crystal & case & method & remark & Q$_{Bader}$ of In (ground state) [e] & Bader atomic charge q(In) in the core-hole final state, hole charge counted [e] \\
\hline
OH-terminated amorphous InGaZnO$_{4}$ (6.9 OH nm⁻²) & surface In atom (bonded to 4 O, and to O of the adsorbate; 1.4 Å below the adsorbate-free surface's top heavy atom) beside reacted CO2 (turned into CHO3 (with OH from the slab, on In and Zn)), adsorbed at an areal density of 0.86/nm² & r2SCAN on r2SCAN+rVV10 geometries & one small patch, and a learned potential made the glass; the surface is metastable, as it has a lower form; other products may be lower & 1.96 & 2.41 \\